First-principles data

hexagonal Sr2NI (space group P63/mmc, hexagonal)
functional: r2SCAN+rVV10 shifted to the HSE06 gap
n∞: 2.21
electronic contribution to the dielectric constant: 4.89
RI at 589 nm: 2.34
Δn (long-wavelength limit): 0.058
birefringence (λ = 589 nm): 0.071
νd: 11

LaAg5S4 (space group C2/m)
functional: r²SCAN
mean atomic volume: 22 Å³ per atom

monoclinic CsCuIrBr6 (space group C2, monoclinic)
functional: r2SCAN+rVV10
me*: 9.50 m_e

monoclinic Cu2VO3(AsO4) (space group Cm, monoclinic)
functional: r2SCAN+U
Cu-site Vzz: 20.2 ×10²¹ V/m²
Cu quadrupolar asymmetry parameter ηQ: 0.42
magnitude of CQ(Cu): 107 MHz
position of the highest-frequency peak in the copper NQR spectrum: 55.2 MHz
V-site Vzz: 4.27 ×10²¹ V/m²
V quadrupolar asymmetry parameter ηQ: 0.10

tetragonal ScMgPt5Si2 (space group P4/mmm, tetragonal)
functional: r²SCAN
resistivity–mean free path product along the worst axis: 23.3 ×10⁻¹⁶ Ω m²

C12H24Br2FeN24O6 (space group P-1)
functional: r2SCAN with spin–orbit coupling
valence-band spin-splitting energy: 0.00 meV
spin-splitting parameter α of the valence band: 0.00 eV Å
spin-splitting energy ΔE (CB): 0.00 meV
conduction band spin splitting parameter αc: 0.00 eV Å

SrFe4P12 skutterudite
functional: r²SCAN
Sr-site Vzz: 0.00 ×10²¹ V/m²
Fe-site Vzz: 3.48 ×10²¹ V/m²
Fe quadrupolar asymmetry parameter ηQ: 0.00
P-site Vzz: -5.46 ×10²¹ V/m²
P quadrupolar asymmetry parameter ηQ: 0.73

ScHf3Ti2 (space group P-62m)
functional: r²SCAN
ratio of absorption cross-section to particle volume for a small sphere suspended in water at wavelengths of 400 to 700 nm: 12 μm²/μm³
ratio of absorption cross-section to particle volume for a small sphere suspended in water at wavelengths of 700 to 1350 nm: 4.4 μm²/μm³

cubic ordered Mo3Ga0.5Al0.5 (space group Pm-3, cubic)
functional: r²SCAN
electron occupation of the 3p subshell per aluminum atom: 2.2
centroid of the occupied Al 3p PDOS (EF = 0): -3.30 eV

tetragonal Au2Zn2In (space group P4/mbm, tetragonal)
functional: r²SCAN
DOS at the Fermi level (SOC included): 0.29 per eV per atom

tetragonal Ag2Au5Zn (space group I4/mmm, tetragonal)
functional: r²SCAN
ratio of absorption cross-section to particle volume for a small sphere suspended in water at wavelengths of 400 to 700 nm: 31 μm²/μm³
ratio of absorption cross-section to particle volume for a small sphere suspended in water at wavelengths of 700 to 1350 nm: 1.3 μm²/μm³

monoclinic Mg2Pd2Au3 (space group C2/m, monoclinic)
functional: r²SCAN
B0: 127 GPa